{"compound": "Ca₂Ge₄InPt₃", "space_group": "P-4m2", "method": "DFT (r2SCAN)", "E_f [eV per atom]": -0.71}
{"compound": "Cs₃La₂TbTe₆", "space_group": "C2/m", "method": "r²SCAN+rVV10", "E_f [eV per atom]": -1.73}
{"compound": "SrRu2Ga3", "space_group": "Cmcm", "method": "DFT (r2SCAN)", "E_f [eV per atom]": -0.42}
{"compound": "AuCMn₂", "space_group": "R-3m", "method": "DFT (r2SCAN)", "E_f [eV per atom]": -0.10}
{"compound": "P₂PtSr", "space_group": "Cmcm", "method": "DFT (r2SCAN)", "E_f [eV per atom]": -1.04}
{"compound": "C₄H₆O₆Zn", "space_group": "P2₁/c", "method": "r²SCAN+rVV10", "E_f [eV per atom]": -0.92}
{"compound": "Ag₃O₆RuSr₂", "space_group": "C2/m", "method": "DFT (r2SCAN)", "E_f [eV per atom]": -1.47}
{"compound": "Rb2Mg5Pb3", "space_group": "I4/mmm", "method": "DFT (r2SCAN)", "E_f [eV per atom]": -0.23}
{"compound": "(C12H10O4N2)Cl2", "space_group": "C2", "method": "r²SCAN+rVV10", "E_f [eV per atom]": -0.39}
{"compound": "Cl₆LiNa₂V", "space_group": "R3", "method": "r²SCAN+U", "E_f [eV per atom]": -1.82}
{"compound": "Sc2Hf3ZrN6", "space_group": "C2/m", "method": "DFT (r2SCAN)", "E_f [eV per atom]": -2.05}
{"compound": "At₂GeTm₂", "space_group": "P-3m1", "method": "r²SCAN+rVV10", "E_f [eV per atom]": -1.24}
{"compound": "F₆IrLiTl", "space_group": "C2/c", "method": "DFT (r2SCAN)", "E_f [eV per atom]": -2.12}
{"compound": "Ge₂LaPd₅Y", "space_group": "P4/mmm", "method": "DFT (r2SCAN)", "E_f [eV per atom]": -0.82}
{"compound": "Li4PmTm3Te8", "space_group": "R-3m", "method": "r²SCAN+rVV10", "E_f [eV per atom]": -1.51}
{"compound": "B₂Ce₃Ni₁₃", "space_group": "P6/mmm", "method": "DFT (r2SCAN)", "E_f [eV per atom]": -0.38}
{"compound": "Y3MnIr8", "space_group": "R3m", "method": "DFT (r2SCAN)", "E_f [eV per atom]": -0.68}
{"compound": "AgCdCl₅Rb₂", "space_group": "Cmc2₁", "method": "r²SCAN+rVV10", "E_f [eV per atom]": -1.65}
{"compound": "CeNi2As2", "space_group": "I4/mmm", "method": "DFT (r2SCAN)", "E_f [eV per atom]": -0.86}
{"compound": "Ag2FeF8", "space_group": "P-3m1", "method": "r²SCAN+U", "E_f [eV per atom]": -1.62}
{"compound": "Ag₄Al₃", "space_group": "C2/m", "method": "DFT (r2SCAN)", "E_f [eV per atom]": -0.03}
{"compound": "MnNiRuSn", "space_group": "F-43m", "method": "DFT (r2SCAN)", "E_f [eV per atom]": -0.21}
{"compound": "Ba₂Se₃Y", "space_group": "P-3m1", "method": "r²SCAN+rVV10", "E_f [eV per atom]": -2.25}
{"compound": "Li3Ni2PtO6", "space_group": "C2/m", "method": "r²SCAN+U", "E_f [eV per atom]": -1.49}
{"compound": "CuGa₄Sr", "space_group": "Cmcm", "method": "DFT (r2SCAN)", "E_f [eV per atom]": -0.30}
{"compound": "HfO₄V", "space_group": "C2/m", "method": "r²SCAN+U", "E_f [eV per atom]": -3.13}
{"compound": "Bi₂S₂Se", "space_group": "Immm", "method": "r²SCAN+rVV10", "E_f [eV per atom]": -0.37}
{"compound": "Cu₆PdPt", "space_group": "P4/mmm", "method": "DFT (r2SCAN)", "E_f [eV per atom]": -0.13}
{"compound": "MnO₆ScW", "space_group": "P4₂nm", "method": "r²SCAN+U", "E_f [eV per atom]": -2.63}
{"compound": "Rb₂S₄SrU", "space_group": "P2/m", "method": "r²SCAN+rVV10", "E_f [eV per atom]": -1.91}
{"compound": "Fe₃MnN₄", "space_group": "I-42m", "method": "DFT (r2SCAN)", "E_f [eV per atom]": -0.21}
{"compound": "GaSe₅Y₅", "space_group": "C2/m", "method": "r²SCAN+rVV10", "E_f [eV per atom]": -1.91}